According to DFT-r2SCAN, Ti4Co2Pt3 (P-3m1, No. 164) has a distance between the nearest titanium and platinum atoms of 2.48 Å and a distance between the nearest titanium and cobalt atoms of 2.65 Å.

According to r2SCAN+rVV10, La8P3Te4Se (R-3m, No. 166) has a distance between the nearest lanthanum and phosphorus atoms of 2.97 Å, a distance between the nearest lanthanum and selenium atoms of 3.05 Å and a distance between the nearest lanthanum and tellurium atoms of 3.22 Å.

At the DFT-r2SCAN level, Na2PdRh2Se6 (C2/m, No. 12) shows a distance between the nearest rhodium and selenium atoms of 2.49 Å, a distance between the nearest palladium and selenium atoms of 2.52 Å and a distance between the nearest sodium and selenium atoms of 2.98 Å.

At the DFT-r2SCAN level, EuGaGe (P63/mmc) shows a distance between the nearest gallium and germanium atoms of 2.51 Å, a distance between the nearest europium and gallium atoms of 3.08 Å and a distance between the nearest europium and germanium atoms of 3.15 Å.

According to DFT-r2SCAN, Nb2Pd5Pt5 (C2/m, No. 12) has a distance between the nearest niobium and platinum atoms of 2.72 Å, a smallest platinum–platinum separation d_min of 2.72 Å, a distance between the nearest niobium and palladium atoms of 2.74 Å and a distance between the nearest palladium and platinum atoms of 2.76 Å.

At the DFT-r2SCAN level, Na2H2Se (C2/c) shows a smallest hydrogen–hydrogen separation d_min of 0.75 Å, a distance between the nearest sodium and hydrogen atoms of 2.78 Å and a distance between the nearest sodium and selenium atoms of 2.97 Å.

According to DFT-r2SCAN, Ag2Ga5Al5 (C2/m) has a distance between the nearest silver and aluminum atoms of 2.60 Å, a smallest aluminum–aluminum separation d_min of 2.67 Å, a distance between the nearest gallium and aluminum atoms of 2.68 Å, a distance between the nearest silver and gallium atoms of 2.72 Å and a smallest gallium–gallium separation d_min of 2.74 Å.

At the r2SCAN+rVV10 level, TaVS4 (P2/m, No. 10) shows a distance between the nearest vanadium and sulfur atoms of 2.40 Å and a distance between the nearest tantalum and sulfur atoms of 2.44 Å.

According to r2SCAN+rVV10, Rb3Sc3SnSe8 (R-3m, No. 166) has a distance between the nearest scandium and selenium atoms of 2.72 Å, a distance between the nearest tin and selenium atoms of 2.73 Å and a distance between the nearest rubidium and selenium atoms of 3.38 Å.

According to r2SCAN+rVV10, AgGe4Te5 (I4/mmm) has a distance between the nearest germanium and tellurium atoms of 2.89 Å and a distance between the nearest silver and tellurium atoms of 2.94 Å.

At the r2SCAN+rVV10 level, La3InSb (Fmmm) shows a smallest indium–indium separation d_min of 2.88 Å, a smallest lanthanum–lanthanum separation d_min of 3.25 Å and a distance between the nearest lanthanum and antimony atoms of 3.29 Å.

According to DFT-r2SCAN, Ni3CuGa2 (P4/mmm, No. 123) has a distance between the nearest nickel and gallium atoms of 2.44 Å and a distance between the nearest nickel and copper atoms of 2.47 Å.

At the DFT-r2SCAN level, Mg2In6Ga (C2/m) shows a distance between the nearest indium and gallium atoms of 2.86 Å, a distance between the nearest magnesium and gallium atoms of 2.95 Å, a smallest indium–indium separation d_min of 3.05 Å and a distance between the nearest magnesium and indium atoms of 3.05 Å.

At the DFT-r2SCAN level, RbCuMnS3 (P2_1/m, No. 11) shows a distance between the nearest copper and sulfur atoms of 2.27 Å, a distance between the nearest manganese and sulfur atoms of 2.38 Å and a distance between the nearest rubidium and sulfur atoms of 3.33 Å.

At the r2SCAN+U level, Pm3FeO6 (Cmc21) shows a distance between the nearest iron and oxygen atoms of 1.89 Å and a distance between the nearest promethium and oxygen atoms of 2.29 Å.

At the DFT-r2SCAN level, La4Co2Ni5 (P2/m) shows a smallest cobalt–cobalt separation d_min of 2.21 Å, a distance between the nearest cobalt and nickel atoms of 2.43 Å, a smallest nickel–nickel separation d_min of 2.46 Å and a distance between the nearest lanthanum and nickel atoms of 2.81 Å.

According to DFT-r2SCAN, YNiZn4 (Pmma, No. 51) has a distance between the nearest nickel and zinc atoms of 2.30 Å and a distance between the nearest yttrium and nickel atoms of 2.67 Å.

At the DFT-r2SCAN level, Ba2Pd(OH)6 (P2_1/c, No. 14) shows a distance between the nearest oxygen and hydrogen atoms of 0.97 Å, a distance between the nearest palladium and oxygen atoms of 2.03 Å and a distance between the nearest barium and oxygen atoms of 2.69 Å.

According to r2SCAN+rVV10, arsenic(III) acetate (R3c, No. 161) has a distance between the nearest carbon and hydrogen atoms of 1.09 Å, a distance between the nearest carbon and oxygen atoms of 1.23 Å and a distance between the nearest arsenic and oxygen atoms of 1.86 Å.

According to r2SCAN+U, AgMnAuO4 (Imma, No. 74) has a distance between the nearest manganese and oxygen atoms of 1.88 Å, a distance between the nearest gold and oxygen atoms of 2.05 Å and a distance between the nearest silver and oxygen atoms of 2.19 Å.

At the DFT-r2SCAN level, Ba2ZnIn3Sn4 (P-4m2, No. 115) shows a distance between the nearest indium and tin atoms of 2.84 Å, a distance between the nearest zinc and tin atoms of 2.92 Å and a distance between the nearest barium and zinc atoms of 3.76 Å.

At the r2SCAN+rVV10 level, TlCuRuCl6 (P2_1, No. 4) shows a distance between the nearest ruthenium and chlorine atoms of 2.29 Å, a distance between the nearest copper and chlorine atoms of 2.31 Å and a distance between the nearest thallium and chlorine atoms of 3.08 Å.

At the r2SCAN+rVV10 level, In(NO3)3·5H2O (C2/c, No. 15) shows a distance between the nearest hydrogen and oxygen atoms of 0.97 Å, a distance between the nearest nitrogen and oxygen atoms of 1.22 Å and a distance between the nearest indium and oxygen atoms of 2.15 Å.

At the DFT-r2SCAN level, Sr6PtAg5 (Cmmm, No. 65) shows a distance between the nearest strontium and platinum atoms of 3.23 Å and a distance between the nearest strontium and silver atoms of 3.28 Å.